GW (G₀W₀@r2SCAN) predicts that MoS2 in P-6m2 (remark: doubtful) has an extinction coefficient k at 589 nm of 0.085.
TASK gives Pb3CdSe4 in Amm2, #38 (at 2 GPa) (remark: doubtful) an extinction coefficient k at 589 nm of 0.146.
r2SCAN meta-GGA gives Ge2Sn2STe3 in P4mm, #99 (remark: doubtful) an extinction coefficient k at 589 nm of 4.426.
r2SCAN meta-GGA gives AlBiSe in Pnma, #62 (on the lattice of AlBiTe) (remark: doubtful) an extinction coefficient k at 589 nm of 0.603.
r2SCAN meta-GGA predicts that Ru4Pd4Ni in I4/mmm (remark: doubtful: two programs disagree under PBEsol) has an extinction coefficient k at 589 nm of 5.810.
TM gives Cd3PbS3Se in P4/mmm, #123 (on the lattice of Cd3HgS3Se) (remark: doubtful) an extinction coefficient k at 589 nm of 0.827.
HSE06 hybrid DFT gives In3PAsSb in Pm, #6 (-2.4% uniaxial strain along [100]) (remark: doubtful) an extinction coefficient k at 589 nm of 0.648.
r2SCAN+rVV10 gives Mo2TiSe3Te3 in P3m1, #156 (remark: doubtful) an extinction coefficient k at 589 nm of 1.694.
r2SCAN meta-GGA predicts that CrRuFeAl in F-43m, #216 (remark: doubtful: two programs disagree under PBEsol) has an extinction coefficient k at 589 nm of 4.123 and an extinction coefficient k at 193 nm of 2.093.
DFT (PBEsol) gives InAl2N2As in P3m1, #156 (on the lattice of GaAl2N2As) an extinction coefficient k at 589 nm of 1.870, an index of refraction at 193 nm of 1.653 and an extinction coefficient k at 193 nm of 1.819.
r2SCAN+rVV10 gives Sb4Se2S3 in C2/c, #15 (remark: doubtful) an extinction coefficient k at 589 nm of 1.196.
r2SCAN meta-GGA gives HfTa4C3N in Cm, #8 (remark: doubtful: two programs disagree under PBEsol) an extinction coefficient k at 589 nm of 3.706 and an extinction coefficient k at 193 nm of 1.825.